DFT results

We ran HSE06@PBE on Tl9Sb2AsS9 (P3m1) (+1% equibiaxial strain in (11-20)) and found that its theoretical smallest direct gap is 2.136 eV.
We ran PBEsol on rutile (TiO2) ((001)-plane biaxial strain: +1.5%, cell clamped out of plane) and found that its energy relative to the unstrained cell is 6.469 meV/atom and its mean in-plane stress, positive in tension is 6.431 GPa.
We ran HSE06@PBE on ordered In0.5Al0.5P0.5Sb0.5 (Pmm2) and found that its theoretical smallest direct gap is 0.860 eV.
We ran PBE on CoNi2Si6 (P-3m1) (-1.5% equibiaxial strain in (0001)) and found that its volume is 12.8 Å³/atom.
When ordered Zn0.5Cd0.5Ge0.5Si0.5O3 (R3) is calculated with WC (remark: doubtful), the hole mass (harmonic mean over directions) is 2.263 m_e.
We ran PBEsol on SnCSi2O8 (P3m1) (P = 1.5 GPa) and found that its change in volume is -1.053 %.
When Mo2Pt4NiSi5 (Pm) (+2% [001] uniaxial strain) is calculated with PET-OMat-S (machine-learned potential), the volume is 15.0 Å³/atom.
We ran r²SCAN on ordered Si0.25Ge0.75O2 (C2) (-2% [010] uniaxial strain) and found that its longest distance from O to its first shell of neighbours is 1.750 Å and its mean transverse strain is 0.388 %.
We ran PBE on ordered Ga0.5Al0.5 (Pm-3m) (remark: doubtful: it includes the strain energy of another functional's geometry) and found that its energy relative to the Cmmm structure is 53.70 meV/atom.
We ran B3LYP on SnPbSeTe (Pmn2_1) (remark: doubtful: the k-points may have missed a band edge, or a crossing of bands) and found that its theoretical band gap is 1.56 eV.
When Li7TaSe6 (R3) is calculated with LDA (remark: doubtful), the mean electron mass is 0.53 m_e.
We ran MACE-MPA-0 (machine-learned potential) on Ga3AlP3Sb (P3m1) and found that its lowest optical phonon at the zone centre (negative if imaginary) is 50.65 cm⁻¹.
When W2MoO9 (Cmmm) (+3.38% shear strain between [010] and [100]) is calculated with PBE0@PBE, the theoretical band gap is 2.44 eV.
We ran HSE06 on Pb2HfTiO6 (Pmm2) (+0.5% biaxial strain in the (001) plane) and found that its theoretical band gap is 3.63 eV.
We ran PBE on NiHg2Al4 (Cmcm) and found that its net moment is 0.00 μB/atom.
We ran PBEsol on PtMoS4 (Imma) and found that its volume is 19.5 Å³/atom.
When Li5AsO (F-43m) is calculated with MACE-MPA-0 (machine-learned potential), the lowest optical phonon at the zone centre (negative if imaginary) is -160.4 cm⁻¹.
We ran PBE on rock-salt CdTe (Fm-3m) and found that its density of states within about 0.2 eV of the Fermi level is 0.413 states/eV per atom and its mean Fermi velocity is 5.907 10⁵ m/s.
When α-LiFeO2-type LiInO2 is calculated with MACE-MPA-0+D3(BJ) (machine-learned potential), the energy of formation is -1.95 eV/atom.
We ran SevenNet-0 (machine-learned potential) on NbSi2C3 (P3m1) and found that its elastic constant C44 is 61.89 GPa, its Poisson's ratio (Hill average) is 0.320, its longitudinal speed of sound in a polycrystal is 8.271 km/s, its transverse speed of sound in a polycrystal is 4.254 km/s and its elastic Debye temperature is 625.7 K.
As measured, TaN (hexagonal) has a Young's modulus of 590 GPa. When TaN (P6_3/mmc) is calculated with PBEsol, the density of states within about 0.2 eV of the Fermi level is 0.252 states/eV per atom, the shear modulus (Hill average) is 214.9 GPa, the Young's modulus (Hill average) is 536.4 GPa, the elastic constant C11 is 556.1 GPa, the elastic constant C12 is 294.9 GPa and the elastic constant C13 is 163.4 GPa.
We ran PET-OMat-S (machine-learned potential) on YGaAl2N4 (Cm) (remark: without LO-TO splitting) and found that its top optical phonon is 710 cm-1.
When ordered Sn0.5Ge0.5Si2P4 (Pm) is calculated with PBE, the density is 2.926 g/cm³, the mean distance to the nearest neighbour is 2.288 Å, the lattice constant a is 9.713 Å, the lattice constant b is 3.695 Å, the lattice constant c is 9.980 Å and the β of the conventional cell is 119.1 °.
When Ge5C3 (Amm2) is calculated with GFN1-xTB (tight binding), the lowest optical phonon at the zone centre (negative if imaginary) is -780.3 cm⁻¹.